At the r2SCAN level, an O atom (bonded to 2 In and 2 Zn; 3.26 Å from the defect) at an O vacancy (charge 0; the missing O was bonded to 3 In; nearest metals In at 1.8 Å, In at 2.3 Å, In at 2.3 Å, Ga at 3.6 Å and Zn at 3.6 Å) in low-density non-crystalline InGaZnO₄ (mass density 5.53 g/cm³) (remark: such values missed their lab check; a learned potential made the glass) shows a ¹⁷O quadrupolar coupling constant C_Q of -1.89 MHz and an asymmetry parameter of the nuclear quadrupole interaction of 0.09.
At the LDA level, rutile-phase TiO₂ (+0.5% biaxially strained (111) layer, C2/m symmetry, axes in the ideal rutile setting, a ≤ b) (remark: not checked against measurements) shows a cell length a of 4.568 Å, a b-axis lattice constant of 4.568 Å, a unit-cell dimension c of 2.917 Å, a V/Z of 30.44 Å3 and a maximum deviation from 90° of the angles between lattice vectors of 0.3 deg.
At the HISS level, a native oxygen interstitial in baddeleyite-type hafnium dioxide (total magnetic moment 0 μB for q = 0 and 1 μB for q = -1) (remark: a lower electronic state was found; one charge is never the lowest (negative U); one vibration describes it poorly; from an extrapolated curve; such barriers missed their lab check, and real ones can be far lower) shows a ΔEb for e⁻ capture (Marcus), initial charge state 0 of 0.04 eV.
At the DD-PBE0 on HSE06 geometries level, a vacancy–germanium defect pair (Va_{Al}–Ge_{Al}) in sapphire (aluminium oxide) (charge 0, spin 1, about C1 symmetry, nucleus: Al with 6 O at 1.82 to 1.99 Å, 1.94 Å from the atom with the most spin) (remark: the ground state is unsure) shows a ²⁷Al nuclear quadrupole coupling constant (NQCC) of 3.39 MHz and a spin density integrated over the atom's Voronoi cell of -0.007 electrons.
According to r2SCAN+rVV10//rev-vdW-DF2, *C₂H₂ → *CHC + *H over Ru(10-11) (remark: the same calculation in rev-vdW-DF2 missed its lab check) has a transition-state energy relative to the adsorbed reactant of 0.57 eV and an energy of the activated complex relative to the reactant in the gas phase of -3.14 eV.
According to transition-state theory on r2SCAN+rVV10, the reaction O-H* + Hf(NMe2)4 → O-Hf(NMe2)3* + HNMe2 (Hf(NMe2)4 = tetrakis(dimethylamido)hafnium) at a full inhibitor layer of (3-aminopropyl)triethoxysilane (bound by APTES + H* → SiC7H18NO2* + C2H6O; 1.4 per nm²), less one molecule per cell, on amorphous SiO₂ surface bearing 4.1 OH groups per nm² (at a gas pressure of 10 Pa, in a 1.45 nm² simulation cell) (remark: not checked against measurements; from a constrained structure, not a true saddle; one patch of a glass that a learned potential made; the slab has a lower form; with estimated vibrations) has a log10 of the site-normalized net reaction rate in s⁻¹ at 150 °C, with competing channels neglected of 4.1, a log10 of the site-normalized net reaction rate in s⁻¹ at 250 °C, with competing channels neglected of 4.1 and a log10 of the site-normalized net reaction rate in s⁻¹ at 350 °C, with competing channels neglected of 3.5.
At the CCSD(T)//ωB97X-D3(BJ) level, gaseous GeMe2(NH2) (name: amidodimethylgermanium) (remark: not checked against measurements) shows an ionisation energy (vertical) of 6.99 eV, an adiabatic ionization potential of 5.95 eV, a VEA of 0.59 eV, an electron affinity (adiabatic) of 1.28 eV and a negative-ion vertical detachment energy of 2.02 eV.
According to ωB97M-V/SMD//B3LYP-D4, aqueous-phase Si–N bond cleavage by H2O in the silicon nitride model cluster Si(NH₂)(OH)₂-NHSiH₃ (3 additional explicit water molecules, pure water, associative mechanism) (remark: this method missed its lab check) has an electronic energy ΔE of the third reaction intermediate (adduct) measured from the separated reactants of -46.1 kJ mol⁻¹, an electronic energy of the fourth transition state (Si–N bond breaking) with respect to the isolated reactants of -41.8 kJ mol⁻¹ and an electronic energy of the product complex relative to the isolated reactants of -98.5 kJ mol⁻¹.
According to r2SCAN-D4//ωB97X-D3(BJ), the gas-phase DI channel e⁻ + Se(SiH₃)Cl → 2e⁻ + Se(SiH₃)⁺ + Cl (remark: not checked against measurements) has a 0 K thermochemical limit for the reaction of 11.66 eV.
At the ωB97M-V//PBE0-D3(BJ) level, gaseous CBr shows a spin multiplicity of the ground state of 2.
At the r2SCAN level, a free-standing [100] NW (diameter 1.84 nm) of cubic ruthenium monoaluminide [Pm-3m] (wire stoichiometry Al₃₀Ru₃₀, 60 atoms in the 1D unit cell) (remark: magnetic here, unlike the bulk, perhaps spuriously; functionals differ widely on its moments) shows a N(EF) of 0.673 states/(eV atom).
At the r2SCAN on HSE06 geometries level, interstitial Au in beta-Si3N4 [P63/m] (charge -2, spin 1/2, about Cs symmetry, nucleus: Si with 5 N at 1.73 to 2.05 Å, 3.58 Å from the atom with the most spin) (remark: this charge is never the stable one) shows a spin density integrated over the atom's Voronoi cell of 0.014 electrons.